Computed values

## cubic Cu<sub>6</sub>InO<sub>8</sub>(111) surface (space group No. 225)
r2SCAN results
adsorption energy of the undissociated O<sub>2</sub> molecule with the r²SCAN meta-GGA: -0.64 eV